pyrite-type NiAs<sub>2</sub> (Pa-3, no. 205)
functional: r²SCAN
formation energy from the elements: -0.3 eV/atom

VCoB<sub>3</sub> (Cmcm, no. 63)
functional: r²SCAN
formation energy from the elements: -0.6 eV/atom

TaNb<sub>3</sub>In<sub>2</sub>C<sub>2</sub> (P3m1, no. 156)
functional: r²SCAN
formation energy from the elements: -0.5 eV/atom

Sb<sub>4</sub>Te<sub>2</sub>Se (R-3m, no. 166)
functional: r2SCAN+rVV10
formation energy from the elements: -0.1 eV/atom

Cu2CdGeSe2S2 (C2)
functional: r²SCAN
formation energy from the elements: -0.5 eV/atom

Li4TeO5 (P-1)
functional: r²SCAN
formation energy from the elements: -1.9 eV/atom

Yb3Sn5 (Cmcm)
functional: r²SCAN
formation energy from the elements: -0.6 eV/atom

Ca<sub>2</sub>Ga<sub>2</sub>SiO<sub>6</sub>(OH)<sub>2</sub> (I-42m, no. 121)
functional: r2SCAN+rVV10
formation energy from the elements: -2.5 eV/atom

ordered CuTe<sub>0.5</sub>S<sub>0.5</sub> (P-4m2, no. 115)
functional: HSE
formation energy from the elements: -0.1 eV/atom

zircon-type TmVO<sub>4</sub>
functional: r2SCAN+U
formation energy from the elements: -3.3 eV/atom

Mg5Tl2 (Ibam)
functional: r²SCAN
formation energy from the elements: -0.1 eV/atom

MgCoO<sub>2</sub> (P2<sub>1</sub>/m, no. 11)
functional: r2SCAN+U
formation energy from the elements: -2.1 eV/atom

K<sub>4</sub>ZnF<sub>6</sub> (R-3c, no. 167)
functional: r²SCAN
formation energy from the elements: -2.9 eV/atom

LuPd<sub>2</sub>Si (Pnma, no. 62)
functional: r²SCAN
formation energy from the elements: -1.0 eV/atom

In<sub>2</sub>AlN<sub>3</sub> (P6<sub>3</sub>mc, no. 186)
functional: HSEsol
formation energy from the elements: -0.4 eV/atom

CsBeSbSe<sub>3</sub> (P2<sub>1</sub>/c, no. 14)
functional: r2SCAN+rVV10
formation energy from the elements: -0.8 eV/atom

pyrite-type NiP<sub>2</sub>
functional: r²SCAN
formation energy from the elements: -0.4 eV/atom
expt.: NiP2 (C2/c): formation enthalpy = -40 kcal/mol (298 K)

chalcopyrite BeSiAs<sub>2</sub>
functional: r2SCAN+rVV10
formation energy from the elements: -0.3 eV/atom

ZrCrAs<sub>2</sub> (P-3m1, no. 164)
functional: r²SCAN
formation energy from the elements: -0.9 eV/atom

La<sub>4</sub>Ir<sub>2</sub>I<sub>3</sub> (R-3m, no. 166)
functional: vdW-DF3-opt2
formation energy from the elements: -1.0 eV/atom

K<sub>4</sub>Ti<sub>2</sub>(O<sub>2</sub>)<sub>2</sub>F<sub>8</sub>·H<sub>2</sub>O (C2/c, no. 15)
functional: r2SCAN+rVV10
formation energy from the elements: -2.7 eV/atom

Ti<sub>2</sub>SnO<sub>6</sub> (P4<sub>2</sub>/mnm, no. 136)
functional: r²SCAN
formation energy from the elements: -2.8 eV/atom

DyVO<sub>4</sub> (I4<sub>1</sub>/a, no. 88)
functional: r²SCAN
formation energy from the elements: -3.3 eV/atom

Mg<sub>3</sub>SeS<sub>2</sub> (Cc, no. 9)
functional: r²SCAN
formation energy from the elements: -1.6 eV/atom